Computed values

r²SCAN predicts that monoclinic VNi8B2 (space group #12) has a calculated electronic band gap of 0.00 eV.
r²SCAN predicts that tetragonal Sr5Tl3 (space group #140) has a fractional change in magnetic moment per fractional change in volume of -0.18 and a K of 22.4 GPa.
r²SCAN predicts that triclinic KPbO2 (space group #2) has an elastic stiffness constant C24 of -2.8 GPa, an elastic stiffness constant C25 of -6.2 GPa, an elastic stiffness constant C26 of -11.6 GPa, an elastic stiffness constant C34 of -3.0 GPa, an elastic stiffness constant C35 of -8.7 GPa and an elastic stiffness constant C36 of -1.5 GPa.
r²SCAN+rVV10 predicts that Tl2CdSnTe4 (space group I-42m) has an elastic stiffness constant C11 of 39.7 GPa, an elastic stiffness constant C12 of 18.4 GPa, an elastic stiffness constant C13 of 16.8 GPa, an elastic stiffness constant C33 of 59.8 GPa, an elastic stiffness constant C44 of 15.7 GPa and an elastic stiffness constant C66 of 14.9 GPa.